Calculated properties

At the r2SCAN+rVV10 level, Ni2FeSe6 (C2/m) shows an occupied Fe 3d band center relative to the Fermi level of -2.38 eV.
At the r2SCAN+rVV10 level, Na$_{4}$Ce$_{3}$MnSe$_{8}$ (R$\bar{3}$m, #166) shows an occupied Ce 4f band center relative to the Fermi level of -0.56 eV.